First-principles data

Calculations on HfF4 adsorbed on 4H-SiC(0001), with one OH on each top Si atom (coverage 1.02 per nm², intact) with r²SCAN+rVV10 (remark: an idealized termination) yield a shortest Hf(adsorbate)-O(surface) bond length of 2.40 Å, a shortest H-bond distance r(H···F), surface O-H donor of 1.63 Å and a largest Δr(Hf–F) upon adsorption of 0.085 Å. With HSE06 ΔSCF on r²SCAN+rVV10 geometries, we obtain for a C atom (in a molecule with no bond to the surface; bonded to 2 H, O and C) of intact adsorbed EtOH on amorphous SiO<sub>2</sub> with 4.1 OH groups/nm² (θ = 0.69 nm⁻²) (remark: not checked against measurements; one small patch, and a learned potential made the glass; the surface is metastable, as it has a lower form) a core-level C 1s binding-energy shift (relative to C bonded to 2 H, O and C in gaseous EtOH) of -0.20 eV. Calculations on the reaction Pt(MeCp)Me3 → C9H15Pt* + H* (dissociative adsorption) on Ru(0001), with a quarter layer of O in hcp hollows (2×2) (1.01 nm² cell) with RPBE//r²SCAN+rVV10 (remark: not checked against measurements) yield a binding energy before reaction (negative if bound) of 0.36 eV, a reaction energy ΔE, separated reactants → product of 1.74 eV and a reaction energy relative to the separated reactants, product at the best site found of 1.27 eV. Calculations on an In atom (bonded to 5 O; 3.18 Å from the defect) at an O vacancy holding one H (charge -1; as H on metal; the missing O was bonded to 2 In and 1 Ga; nearest metals Ga at 1.7 Å, In at 1.8 Å, In at 2.2 Å, Ga at 3.3 Å and Zn at 3.5 Å) in amorphous InGaZnO4 (cooled at 3 K/ps) with HSE06 on r²SCAN geometries (remark: such values missed their lab check, which had only other elements; a learned potential made the glass; it may ionize in a larger cell; metals trap two of the electrons, and in HSE06 such forms are almost never as stable as charge +1) yield a ¹¹⁵In quadrupolar coupling constant C_Q of -293 MHz.